Formula  System  Functional  Remark  Result
gas-phase reaction Sc(NH2)3 → Sc(NH2)2 + NH2  -  a collision-limit estimate on PBE0-D3(BJ)  not checked against measurements  maximum possible log10 k∞ at 200 °C, k∞ in s⁻¹ -26.9; maximum possible log10 k∞ at 300 °C, k∞ in s⁻¹ -19.0; maximum possible log10 k∞ at 400 °C, k∞ in s⁻¹ -13.5
the gas-phase reaction Si(NHEt)(NMe2)3 → Si(NMe2)3 + NHEt  -  a collision-limit estimate on ωB97M-V//PBE0-D3(BJ)  not checked against measurements  maximum possible log10 k∞ at 200 °C, k∞ in s⁻¹ -28.4; maximum possible log10 k∞ at 300 °C, k∞ in s⁻¹ -19.8; maximum possible log10 k∞ at 400 °C, k∞ in s⁻¹ -13.8
the gas-phase reaction Pt(CO)3(PH3) → Pt(CO)2(PH3) + CO  -  a collision-limit estimate on CCSD(T)//PBE0-D3(BJ)  not checked against measurements; at the collision or kT/h limit  maximum possible log10 k∞ at 200 °C, k∞ in s⁻¹ 13.0; maximum possible log10 k∞ at 300 °C, k∞ in s⁻¹ 13.1; maximum possible log10 k∞ at 400 °C, k∞ in s⁻¹ 13.1
gas-phase reaction ZnCl(dmae) → ZnCl + dmae  dmae: 2-dimethylaminoethoxo  a collision-limit estimate on ωB97M-V//PBE0-D3(BJ)  not checked against measurements; unsure, as CCSD(T) disagrees  maximum possible log10 k∞ at 200 °C, k∞ in s⁻¹ -26.0; maximum possible log10 k∞ at 300 °C, k∞ in s⁻¹ -18.1; maximum possible log10 k∞ at 400 °C, k∞ in s⁻¹ -12.5
gas-phase reaction AsCl2(OtBu) → AsCl2 + OtBu  -  a collision-limit estimate on ωB97M(2)//PBE0-D3(BJ)  not checked against measurements  maximum possible log10 k∞ at 200 °C, k∞ in s⁻¹ -14.9; maximum possible log10 k∞ at 300 °C, k∞ in s⁻¹ -8.9; maximum possible log10 k∞ at 400 °C, k∞ in s⁻¹ -4.7
gas-phase reaction AlMeCl2(NMe3) → AlMeCl2 + NMe3  -  a collision-limit estimate on ωB97M-V//PBE0-D3(BJ)  not checked against measurements  maximum possible log10 k∞ at 200 °C, k∞ in s⁻¹ 1.5; maximum possible log10 k∞ at 300 °C, k∞ in s⁻¹ 4.5; maximum possible log10 k∞ at 400 °C, k∞ in s⁻¹ 6.6
gas-phase reaction Fe(mmp)2 → Fe(mmp) + mmp  mmp: 1-methoxy-2-methyl-2-propoxo  a collision-limit estimate on ωB97M-V//PBE0-D3(BJ)  not checked against measurements  maximum possible log10 k∞ at 200 °C, k∞ in s⁻¹ -30.0; maximum possible log10 k∞ at 300 °C, k∞ in s⁻¹ -21.1; maximum possible log10 k∞ at 400 °C, k∞ in s⁻¹ -14.8
the gas-phase reaction Te(NHMe)2 → Te(NHMe) + NHMe  -  a collision-limit estimate on r2SCAN-D4//PBE0-D3(BJ)  not checked against measurements  maximum possible log10 k∞ at 200 °C, k∞ in s⁻¹ -0.4; maximum possible log10 k∞ at 300 °C, k∞ in s⁻¹ 3.0; maximum possible log10 k∞ at 400 °C, k∞ in s⁻¹ 5.4
gas-phase reaction GaMe3(NCMe) → GaMe3 + MeCN  NCMe: acetonitrile  a collision-limit estimate on CCSD(T)//PBE0-D3(BJ)  not checked against measurements  maximum possible log10 k∞ at 200 °C, k∞ in s⁻¹ 12.5
gas-phase reaction NiCl2(AsH3) → NiCl2 + AsH3  -  a collision-limit estimate on ωB97M(2)//PBE0-D3(BJ)  not checked against measurements  maximum possible log10 k∞ at 200 °C, k∞ in s⁻¹ 7.7; maximum possible log10 k∞ at 300 °C, k∞ in s⁻¹ 9.0; maximum possible log10 k∞ at 400 °C, k∞ in s⁻¹ 9.9
gas-phase reaction AlMe2(SiH3) → AlMe(SiH3) + Me  -  a collision-limit estimate on ωB97M(2)//PBE0-D3(BJ)  not checked against measurements  maximum possible log10 k∞ at 200 °C, k∞ in s⁻¹ -20.0; maximum possible log10 k∞ at 300 °C, k∞ in s⁻¹ -13.4; maximum possible log10 k∞ at 400 °C, k∞ in s⁻¹ -8.7
the gas-phase reaction HfCl3(O2CH) → HfCl3 + O2CH  -  a collision-limit estimate on ωB97M(2)//PBE0-D3(BJ)  not checked against measurements  maximum possible log10 k∞ at 200 °C, k∞ in s⁻¹ -41.1; maximum possible log10 k∞ at 300 °C, k∞ in s⁻¹ -30.6; maximum possible log10 k∞ at 400 °C, k∞ in s⁻¹ -23.3
gas-phase reaction SnH2(py) → SnH2 + pyridine  py: pyridine  a collision-limit estimate on ωB97M(2)//PBE0-D3(BJ)  not checked against measurements  maximum possible log10 k∞ at 200 °C, k∞ in s⁻¹ 6.2; maximum possible log10 k∞ at 300 °C, k∞ in s⁻¹ 8.1; maximum possible log10 k∞ at 400 °C, k∞ in s⁻¹ 9.3
gas-phase reaction [Ge(NMe2)2]2 → 2 Ge(NMe2)2  -  a collision-limit estimate on r2SCAN-D4//PBE0-D3(BJ)  not checked against measurements  maximum possible log10 k∞ at 200 °C, k∞ in s⁻¹ 11.6; maximum possible log10 k∞ at 300 °C, k∞ in s⁻¹ 13.0
gas-phase reaction SiH3(OCH2CF3) → SiH3 + OCH2CF3  -  a collision-limit estimate on PBE0-D3(BJ)  not checked against measurements  maximum possible log10 k∞ at 200 °C, k∞ in s⁻¹ -29.3; maximum possible log10 k∞ at 300 °C, k∞ in s⁻¹ -20.9; maximum possible log10 k∞ at 400 °C, k∞ in s⁻¹ -15.0
gas-phase reaction Zr(NCO)(OMe)3 → Zr(OMe)3 + NCO  -  a collision-limit estimate on PBE0-D3(BJ)  not checked against measurements  maximum possible log10 k∞ at 200 °C, k∞ in s⁻¹ -35.7; maximum possible log10 k∞ at 300 °C, k∞ in s⁻¹ -26.0; maximum possible log10 k∞ at 400 °C, k∞ in s⁻¹ -19.2
gas-phase reaction As(OH)2 → As(OH) + OH  -  a collision-limit estimate on PBE0-D3(BJ)  not checked against measurements  maximum possible log10 k∞ at 200 °C, k∞ in s⁻¹ -20.7; maximum possible log10 k∞ at 300 °C, k∞ in s⁻¹ -14.2; maximum possible log10 k∞ at 400 °C, k∞ in s⁻¹ -9.6
gas-phase reaction NbO(OEt)3 → NbO(OEt)2 + OEt  -  a collision-limit estimate on r2SCAN-D4//PBE0-D3(BJ)  not checked against measurements  maximum possible log10 k∞ at 200 °C, k∞ in s⁻¹ -27.9; maximum possible log10 k∞ at 300 °C, k∞ in s⁻¹ -19.6; maximum possible log10 k∞ at 400 °C, k∞ in s⁻¹ -13.7
the gas-phase reaction SeHCl → SeCl + H  -  a collision-limit estimate on PBE0-D3(BJ)  not checked against measurements  maximum possible log10 k∞ at 200 °C, k∞ in s⁻¹ -16.3; maximum possible log10 k∞ at 300 °C, k∞ in s⁻¹ -10.7; maximum possible log10 k∞ at 400 °C, k∞ in s⁻¹ -6.7
the gas-phase reaction GaCl2(OMe) → GaCl(OMe) + Cl  -  a collision-limit estimate on r2SCAN-D4//PBE0-D3(BJ)  not checked against measurements  maximum possible log10 k∞ at 200 °C, k∞ in s⁻¹ -27.3; maximum possible log10 k∞ at 300 °C, k∞ in s⁻¹ -19.6; maximum possible log10 k∞ at 400 °C, k∞ in s⁻¹ -14.1
gas-phase reaction [VH4]2 → 2 VH4  -  a collision-limit estimate on r2SCAN-D4//PBE0-D3(BJ)  not checked against measurements; a species has a lower, rearranged form  maximum possible log10 k∞ at 200 °C, k∞ in s⁻¹ -11.9; maximum possible log10 k∞ at 300 °C, k∞ in s⁻¹ -6.8; maximum possible log10 k∞ at 400 °C, k∞ in s⁻¹ -3.2
gas-phase reaction TaO(OEt)3 → TaO(OEt)2 + OEt  -  a collision-limit estimate on r2SCAN-D4//PBE0-D3(BJ)  not checked against measurements  maximum possible log10 k∞ at 200 °C, k∞ in s⁻¹ -30.6; maximum possible log10 k∞ at 300 °C, k∞ in s⁻¹ -21.8; maximum possible log10 k∞ at 400 °C, k∞ in s⁻¹ -15.6
the gas-phase reaction SiH3(NEtMe) → SiH2(NEtMe) + H  -  a collision-limit estimate on PBE0-D3(BJ)  not checked against measurements  maximum possible log10 k∞ at 200 °C, k∞ in s⁻¹ -22.0; maximum possible log10 k∞ at 300 °C, k∞ in s⁻¹ -15.2; maximum possible log10 k∞ at 400 °C, k∞ in s⁻¹ -10.5
gas-phase reaction ScCl3(OMe2) → ScCl3 + Me2O  -  a collision-limit estimate on ωB97M-V//PBE0-D3(BJ)  not checked against measurements  maximum possible log10 k∞ at 200 °C, k∞ in s⁻¹ 1.6; maximum possible log10 k∞ at 300 °C, k∞ in s⁻¹ 4.4; maximum possible log10 k∞ at 400 °C, k∞ in s⁻¹ 6.3
gas-phase reaction InH2(NHMe) → InH2 + NHMe  -  a collision-limit estimate on ωB97M-V//PBE0-D3(BJ)  not checked against measurements  maximum possible log10 k∞ at 200 °C, k∞ in s⁻¹ -13.9; maximum possible log10 k∞ at 300 °C, k∞ in s⁻¹ -8.3; maximum possible log10 k∞ at 400 °C, k∞ in s⁻¹ -4.4
the gas-phase reaction GaMe(OH)2 → GaMe(OH) + OH  -  a collision-limit estimate on CCSD(T)//PBE0-D3(BJ)  not checked against measurements  maximum possible log10 k∞ at 200 °C, k∞ in s⁻¹ -30.8; maximum possible log10 k∞ at 300 °C, k∞ in s⁻¹ -22.2; maximum possible log10 k∞ at 400 °C, k∞ in s⁻¹ -16.2
gas-phase reaction TiF(NMe2)3 → TiF(NMe2)2 + NMe2  -  a collision-limit estimate on ωB97M(2)//PBE0-D3(BJ)  not checked against measurements  maximum possible log10 k∞ at 200 °C, k∞ in s⁻¹ -16.7; maximum possible log10 k∞ at 300 °C, k∞ in s⁻¹ -10.3; maximum possible log10 k∞ at 400 °C, k∞ in s⁻¹ -5.8
gas-phase reaction RuBr4 → RuBr3 + Br  -  a collision-limit estimate on CCSD(T)//PBE0-D3(BJ)  not checked against measurements; the program warned about an electronic state  maximum possible log10 k∞ at 200 °C, k∞ in s⁻¹ -5.3; maximum possible log10 k∞ at 300 °C, k∞ in s⁻¹ -1.2; maximum possible log10 k∞ at 400 °C, k∞ in s⁻¹ 1.7
gas-phase reaction GeH2I2 → GeH2I + I  -  a collision-limit estimate on PBE0-D3(BJ)  not checked against measurements  maximum possible log10 k∞ at 200 °C, k∞ in s⁻¹ -11.9; maximum possible log10 k∞ at 300 °C, k∞ in s⁻¹ -6.9; maximum possible log10 k∞ at 400 °C, k∞ in s⁻¹ -3.4
gas-phase reaction YCl3(NH2Me) → YCl3 + MeNH2  -  a collision-limit estimate on r2SCAN-D4//PBE0-D3(BJ)  not checked against measurements  maximum possible log10 k∞ at 200 °C, k∞ in s⁻¹ 0.8; maximum possible log10 k∞ at 300 °C, k∞ in s⁻¹ 3.8; maximum possible log10 k∞ at 400 °C, k∞ in s⁻¹ 5.8
gas-phase reaction BiMe3 → BiMe2 + Me  -  a collision-limit estimate on ωB97M-V//PBE0-D3(BJ)  not checked against measurements  maximum possible log10 k∞ at 200 °C, k∞ in s⁻¹ -5.2; maximum possible log10 k∞ at 300 °C, k∞ in s⁻¹ -1.1; maximum possible log10 k∞ at 400 °C, k∞ in s⁻¹ 1.7
gas-phase reaction SrCp2 → SrCp + Cp  -  a collision-limit estimate on r2SCAN-D4//PBE0-D3(BJ)  not checked against measurements  maximum possible log10 k∞ at 200 °C, k∞ in s⁻¹ -20.8; maximum possible log10 k∞ at 300 °C, k∞ in s⁻¹ -13.9; maximum possible log10 k∞ at 400 °C, k∞ in s⁻¹ -9.0